Within LAK on r2SCAN geometries, an O atom (bonded to 3 Zn; 2.93 Å from the defect) at an O vacancy (charge 0; the missing O was bonded to 1 In and 2 Zn; nearest metals Zn at 1.6 Å, In at 1.8 Å, Zn at 2.1 Å, Zn at 3.8 Å and In at 4.0 Å) in a-InGaZnO$_{4}$ (low density, 5.24 g/cc) (remark: such values missed their lab check; a learned potential made the glass) is found to have an electric quadrupole coupling constant C_Q of the O-17 nucleus of 4.03 MHz.